Simulation summary

HfVI6 in P-31m / r²SCAN+D3(BJ) (remark: not the ground state) / lowest optical phonon frequency at Γ (imaginary shown as negative): 37.68 1/cm